Compound & Symmetry & System & Theory & Remark & Formation enthalpy [eV] \\
\hline
TiTaNbC3 & Imm2 & neutral carbon vacancy (site 2 of 3), supercell size: 30 atoms, reference: pure elements & DFT-PBEsol & - & 0.50 \\
Li8PbO6 & R-3 & neutral Li interstitial, 30-atom cell, from the pure elements & DFT (LDA) & doubtful: it includes the strain energy of another functional's geometry & -0.23 \\
Pt3Pd3GeSi2 & P31m & neutral silicon vacancy, supercell size: 27 atoms, reference: pure elements & optB88-vdW & doubtful: it includes the strain energy of another functional's geometry & 2.57 \\
SiGe & Pmma & neutral Si-on-Ge antisite, 32-atom cell, Si-rich & DFT-PBEsol & - & 0.03 \\
CoNiSi4 & R-3m & neutral nickel on the silicon site (4-fold site), supercell size: 24 atoms, reference: pure elements & MACE-MPA-0 (machine-learned potential) & - & 0.10 \\
ordered Hf0.5Ti0.5Te2 & P-3m1 & neutral tellurium vacancy (next to 3 Hf), supercell size: 24 atoms, reference: pure elements & r2SCAN+rVV10 & doubtful: it includes the strain energy of another functional's geometry & 3.12 \\
Si & C2/m & neutral Si vacancy (site 2 of 4), 48-atom cell, from the pure elements & MACE-MPA-0 (machine-learned potential) & - & 2.60 \\
K2PtCl4 (potassium tetrachloroplatinate) & P4/mmm & neutral potassium vacancy, supercell size: 28 atoms, reference: pure elements & DFT (LDA) & doubtful: it includes the strain energy of another functional's geometry & 4.31 \\
Si2CGe & R3m & neutral fluorine at an interstitial site, supercell size: 28 atoms, reference: pure elements & DFT (LDA) & - & -4.20 \\
WNbSe2Te2 & P3m1 & neutral W-on-Nb antisite, 24-atom cell, from the pure elements & PBE+D3(BJ) & - & 0.92 \\
ScAl3C3 & P6_3/mmc & neutral carbon vacancy (3-fold site), supercell size: 56 atoms, reference: pure elements & DFT-r2SCAN & doubtful & 2.23 \\
Mg10InAs & Amm2 & neutral magnesium vacancy (site 3 of 7), supercell size: 36 atoms, reference: pure elements & DFT-PBEsol & - & 0.51 \\